First-principles data

β-Si₃N₄(0001) with 6.0 × 10¹⁴ cm⁻² OH and 6.0 × 10¹⁴ cm⁻² NH, reaction O-H* + butanal → O-(butanal·H)*, lateral cell area: 1.50 nm²
functional: optB88-vdW//r2SCAN+rVV10
remark: r2SCAN+rVV10 missed its lab check on barriers; an unconfirmed saddle; the slab has a lower form
activation energy Ea referenced to the adsorbed state: 0.77 eV
TS energy relative to separated reactants: -0.08 eV